At the a collision-limit estimate on ωB97M(2)//PBE0-D3(BJ) level, the gas-phase reaction AlH2(OH) → AlH2 + OH (remark: not checked against measurements) shows a log10(k∞,max/s⁻¹) at 200 °C of -42.6, a log10(k∞,max/s⁻¹) at 300 °C of -32.1 and a log10(k∞,max/s⁻¹) at 400 °C of -24.8.
According to r2SCAN on r2SCAN+rVV10 geometries, reacted SiHMe3 (split into C3H9Si (on Co) and H (on Co and Si)) on CoSi$_2$(111) (bare, Si-Co-Si termination) (surface coverage 0.91 nm⁻²) (remark: other products may be lower) has a work function of the adsorbate-covered surface of 4.89 eV.
At the r2SCAN+rVV10 level, a freestanding (100)-oriented tetragonal HfO$_2$ (P42/nmc) thin film with a thickness of 8 cation layers (Miller indices referred to a 3.6 × 3.6 × 5.2 Å cell, 2 H$_2$O adsorbed per 37 Å² surface cell on each side) (remark: this method missed its lab check) shows an E$_{surf}$ (mean of both faces, relative to the crystal and free H2O at 0 K) of 0.28 J/m².
At the ωB97M-V//ωB97X-D3(BJ) level, the gas-phase dissociative electron attachment e⁻ + ZnMe(SMe) → Zn(SMe) + CH3⁻ (remark: not checked against measurements) shows a minimum energy thermochemically required for the reaction at 0 K of 3.08 eV.
At the HSE06 on r2SCAN+rVV10 geometries level, Lu-doped rocksalt Al$_{0.67}$Sc$_{0.33}$N with 12.5% of the cation sites substituted (relaxed lattice parameters and positions (zero stress), one Al$_{26}$Sc$_{16}$Lu$_6$N$_{48}$ SQS, no configurational averaging) (remark: this method missed its lab check) shows a calculated energy band gap (counting any defect levels) of 1.81 eV.
According to r2SCAN, Lu-doped m-HfO$_2$ (P21/c), 6.25 cat% Lu, with 1.56% compensating O vacancies (ε$_{xx}$ = ε$_{yy}$ = 0% referred to the polar phase's (001) plane, this phase's own lowest-energy orientation, one SQS realization, Hf$_{30}$Lu$_2$O$_{63}$) (remark: not checked against measurements) has an orientationally averaged static dielectric constant, clamped cell of 17.4, a static permittivity normal to the film at fixed strain, with its long axis along the film's normal and its twofold axis in the film's plane of 14.9, an average ion-clamped dielectric constant ε$_∞$ of 4.51, a lowest principal low-frequency permittivity at constant strain, electronic plus ionic of 14.5, a second-largest principal static permittivity at constant strain of 18.7 and a largest eigenvalue of the static dielectric tensor at fixed strain of 18.9.
According to r2SCAN, an O atom (bonded to 1 In, 1 Ga and 2 Zn; 3.90 Å from the defect) at interstitial H (charge -1; as a hydroxyl; nearest metals In at 2.5 Å, In at 2.5 Å, In at 2.7 Å, Zn at 2.8 Å and Zn at 2.8 Å) in amorphous InGaZnO4 (cooled at 3 K/ps) (remark: not checked against measurements; a learned potential made the glass; it may ionize in a larger cell; metals trap two of the electrons, and in HSE06 such forms are almost never as stable as charge +1; includes a lasting rearrangement of the glass; without the cell's charged background, about 0.2 eV higher per unit of positive charge; with the core hole its sign may differ) has an O 1s binding energy shift without final-state effects, relative to the O average in the defect-free film of 0.16 eV and an O 1s binding energy shift in the initial-state approximation, relative to the same atom without the defect of 0.17 eV.
At the HSE06 on r2SCAN geometries level, a Zn atom (bonded to 4 O; 3.80 Å from the defect) at an O vacancy (charge 0; the missing O was bonded to 1 Ga and 2 Zn; nearest metals Ga at 1.5 Å, Zn at 1.7 Å, Zn at 1.7 Å, Zn at 3.4 Å and Zn at 3.4 Å) in a-InGaZnO (In:Ga:Zn = 1:1:4) (remark: such values missed their lab check; a learned potential made the glass) shows a zinc-67 quadrupolar coupling C_Q of 21.3 MHz.
According to r2SCAN-D4//ωB97X-D3(BJ), gaseous SiHFCl2 (name: dichlorofluorosilane) (remark: not checked against measurements) has an E(neutral) − E(anion) at the anion's equilibrium geometry of 2.66 eV.
At the binary-encounter-Bethe (BEB) theory on Hartree-Fock orbitals with an ωB97M-V threshold level, gaseous Cr(OH)2 (name: dihydroxochromium) (remark: not checked against measurements; Hartree-Fock's electronic state may differ from DFT's) shows a maximum total electron-impact ionization cross section of 7.05 Å² and a peak position of the electron-impact ionization cross section of 96 eV.
According to TASK on r2SCAN geometries, monoclinic β-Ga$_2$O$_3$ (C2/m) with 2.5% of the Ga atoms replaced by Sn (9.5×10²⁰ cm⁻³) (charge-neutral periodic doping, site bonded to 6 oxygen atoms, cell fixed to the undoped r2SCAN lattice, no spin-orbit interaction) (remark: the same calculation in HSE06 missed its lab check) has a calculated host band gap change from the same number of free electrons alone (jellium countercharge, no dopant atoms) of -0.034 eV, an optical band gap widening (undoped host, same electron concentration, jellium background) of 0.953 eV, an electron optical mass in the jellium-doped pure host at equal carrier density of 0.437 mₑ and a bare plasma energy of the jellium-doped host at the same electron density of 1.73 eV.
At the r2SCAN level, the (110) BCC W/(111) FCC Ir stack (stacking from bottom to top, 14:15 coincidence cell, strain ≤ 1.4%, close-packed rows rotated by 11° from one crystal to the next) (remark: an idealized interface) shows an interfacial separation between the underlying W and the overlying Ir of 2.28 angstrom and a minimum W-Ir distance between the bottom W layer and the top Ir layer of 2.48 angstrom.
At the detailed balance with unit sticking on rev-vdW-DF2 level, Al(Me-amd)(CH3)2 adsorbed on Ru(10-11) (Me-amd: N,N'-dimethylacetamidinate) (remark: this method missed its lab check on binding energies; some starts fell apart, so it may be short-lived) shows a log10 of the rate constant for desorption in s⁻¹ at 200 °C of -10.6, a log10 of the rate constant for desorption in s⁻¹ at 300 °C of -4.9 and a log10 of the rate constant for desorption in s⁻¹ at 400 °C of -0.8.
According to scalar-relativistic LDA, an isolated system of one neutral beryllium atom and one neutral iridium atom (pair energy minus the sum of the isolated-atom energies, lowest state found) (remark: not checked against measurements) has a potential energy of interaction with the atoms 0.45 Å apart of 667.1 eV, a potential energy of interaction with the atoms 0.5 Å apart of 485.3 eV and a potential energy of interaction with the atoms 0.6 Å apart of 270.3 eV.
At the rev-vdW-DF2 level, the reaction Co(CO)2(NO)* → Co(CO)2* + NO* on Al/Co-terminated CoAl(110) (remark: this method puts whole depositions too far uphill) shows a reaction energy with each species adsorbed separately of -0.12 eV.
According to r2SCAN+rVV10, the reaction SiH3CH3(g) → SiH2CH3* + H* (dissociative adsorption) at the two atoms of one dimer (bare Si and bare Si) on clean Si$_{0.5}$Ge$_{0.5}$(001)-(2×1) (2.46 nm² slab cell) (remark: one random arrangement of the alloy) has a product-state bond length of the newly formed Si–Si bond of 2.34 angstrom and a formed H-Si bond length in the final state (FS) of 1.49 angstrom.
At the r2SCAN+rVV10 level, BCl3 adsorbed on Si(110) at 1 ML H coverage (one H on every top-layer Si) (lateral cell area: 1.25 nm²) (remark: not checked against measurements) shows an adsorption energy for molecular (undissociated) adsorption, negative if favourable of -0.28 eV.
At the r2SCAN on r2SCAN+rVV10 geometries level, a vacancy of Pb at the 180° domain wall on (110) in tetragonal PbTiO3 (with a and b clamped to SrTiO3, charge -2, defect at (0, 0, 0) of the non-polar parent's cell, one defect per 91 Å² of wall) (remark: not checked against measurements; uncorrected for its images' field, which can attract the wall) shows a barrier to the wall stepping through the defect in the more favorable direction of 0.269 eV, a migration barrier for the domain-wall step through the defect, harder direction of 0.269 eV, an overall energy barrier for the domain wall to pass the defect, easier direction of 0.462 eV and an E$_a$ for domain-wall motion past the defect (overall, hard direction) of 0.463 eV.
At the HSE06 on r2SCAN geometries level, an O atom (bonded to 3 In; to 4 In without the defect; 3.20 Å from the defect) at an O vacancy (charge +2; the missing O was bonded to 2 In and 1 Ga; nearest metals In at 2.0 Å, In at 2.2 Å, Ga at 2.3 Å, In at 3.6 Å and Zn at 3.8 Å) in a-InGaZnO (In:Ga:Zn = 10:1:1) (remark: such values missed their lab check; a learned potential made the glass; includes a lasting rearrangement of the glass) shows an oxygen-17 quadrupolar coupling C_Q of 4.85 MHz.
According to vdW-DF2, EtCOOH adsorbed on bare TiN(100) (adsorbed as the whole molecule, 0.86 per square nanometre) (remark: at best metastable, as a reacted form is lower in r2SCAN+rVV10) has a shortest adsorbate–surface O–Ti distance of 2.24 angstrom.
According to a collision-limit estimate on r2SCAN-D4//PBE0-D3(BJ), the gas-phase reaction Al(NMe2)2(OiPr) → Al(NMe2)2 + OiPr (remark: not checked against measurements) has a log10(k∞,max/s⁻¹) at 200 °C of -30.5, a log10(k∞,max/s⁻¹) at 300 °C of -21.6 and a log10(k∞,max/s⁻¹) at 400 °C of -15.4.
According to r2SCAN ΔSCF on r2SCAN+rVV10 geometries, a C atom (in C2H6Al; bonded to 3 H and Al; one of 2 alike) of reacted AlMe3 (split into C2H6Al (on F and O) and CH3 (on Si)) on am-SiO$_2$ with a surface F concentration of 4.1 at./nm² (surface coverage 0.69 nm⁻²) (remark: its lab check passed, but had no case like this; one small patch, and a learned potential made the glass; the surface is metastable, as it has a lower form; other products may be lower) has a C 1s binding energy (referenced to the vacuum level of the adsorbate-free surface, calibrated to one measured line) of 289.54 eV.
At the ωB97M-V/SMD//B3LYP-D4 with 12 explicit outer waters level, the reaction [Fe(H$_2$O)$_6$]³⁺ + C$_3$H$_6$NO$_3$⁻ ⇌ [Fe(C$_3$H$_6$NO$_3$)(H$_2$O)$_4$]²⁺ + 2 H$_2$O in aqueous solution (ligand, in any protonation state: L-serinate) (remark: this method missed its lab check; the method's mean absolute error on like measurements is 1.8 log units) shows a decadic logarithm of the complexation constant at 25 °C of 11.7 and a Δ$_r$G⦵(25 °C) of -66.6 kJ mol⁻¹.
According to CCSD(T)//ωB97X-D3(BJ), the gas-phase dissociative electron attachment e⁻ + MoMeF4 → MoMeF3 + F⁻ (remark: not checked against measurements) has a minimum energy thermochemically required for the reaction at 0 K of 0.76 eV.